First-principles data

tetragonal Al2 Tc1 (I4/mmm) | r2SCAN meta-GGA (remark: the magnetic order is undecided) | net magnetic moment: 0.27 μB/atom
hexagonal As1 Ca1 Ni1 (P63/mmc) | r2SCAN meta-GGA | density: 4.98 g/cm³ | energy above competing phases: -17 meV/atom | cohesive energy: 4.11 eV/atom | states at Fermi level: 0.63 per eV per atom
monoclinic C1 Cs1 O4 Pb1 (Cm) | r²SCAN+rVV10 | density: 5.78 g/cm³ | energy above competing phases: 63 meV/atom | cohesive energy: 4.83 eV/atom
NaSbSe2 (P2/c) | G₀W₀@r²SCAN (with r²SCAN's spin-orbit coupling added) | computed least direct gap by G0W0 with spin-orbit coupling: 1.45 eV | computed excess of the least direct gap over the band gap by G0W0 with spin-orbit coupling: 0.04 eV
Sr2HfGeO6 (I4/m) | HSE06 hybrid DFT | computed band gap: 6.36 eV
cubic Ba2 Nb1 O6 Tm1 (Fm-3m) | DFT (PBE) | density: 6.96 g/cm³ | energy above competing phases: -46 meV/atom
WFeSi (Cmcm) | r2SCAN meta-GGA | net magnetic moment: 0.00 μB/atom
tetragonal Hf1 Mg1 N2 (I41/amd) | r2SCAN meta-GGA | density: 8.59 g/cm³ | cohesive energy: 6.09 eV/atom
tetragonal Eu1 Pd2 Sb2 (P4/nmm) | r2SCAN meta-GGA | volume: 22.9 Å³/atom
orthorhombic Cu2 Li1 Na1 S2 (Pmc21) | r2SCAN meta-GGA | formation energy: -0.80 eV/atom
monoclinic Al2 Li3 O12 P3 (C2) | r2SCAN meta-GGA | computed band gap: 6.03 eV
NiOs2O6 (P-31c) | r2SCAN meta-GGA | largest atomic moment: 1.58 μB | magnetisation: 0.25 T
monoclinic Co1 La4 Li1 O8 (C2/m) | r²SCAN+U | computed band gap: 1.82 eV
RbCdF3 (P4/mbm) | HSE06 hybrid DFT | computed least direct gap: 5.31 eV
triclinic Na2 O8 Pd1 Se2 (P-1) | HSE06 hybrid DFT | computed least direct gap: 3.78 eV
tetragonal Mn2 O6 W1 (P42/mnm) | r²SCAN+rVV10 | volume: 10.5 Å³/atom
tetragonal Ba3 Nb4 O12 (P4/mmm) | r2SCAN meta-GGA | formation energy: -3.10 eV/atom
L10 MgIn | r2SCAN meta-GGA | density: 5.09 g/cm³ | energy above competing phases: -27 meV/atom | cohesive energy: 2.19 eV/atom | states at Fermi level: 0.36 per eV per atom
rhombohedral Ca1 O3 Zr1 (R-3c) | HSE06 hybrid DFT | computed band gap: 5.56 eV
tetragonal Cu1 In1 Lu1 Pd1 (P4/nmm) | r2SCAN meta-GGA | density: 10.64 g/cm³ | energy above competing phases: 62 meV/atom | cohesive energy: 4.27 eV/atom | states at Fermi level: 0.50 per eV per atom
K2BiNbO6 (Ima2) | r2SCAN meta-GGA | density: 5.76 g/cm³ | energy above competing phases: 34 meV/atom | cohesive energy: 4.75 eV/atom
orthorhombic Bi1 Cs1 F7 Lu1 (Imma) | r2SCAN meta-GGA | density: 6.17 g/cm³ | energy above competing phases: 39 meV/atom | cohesive energy: 4.74 eV/atom
orthorhombic Cu1 I2 O2 Rb4 (Ibam) | r²SCAN+rVV10 | volume: 31.9 Å³/atom
cubic Ba2 O6 Re1 Sc1 (Fm-3m) | DFT (PBE) | net magnetic moment: 0.00 μB/atom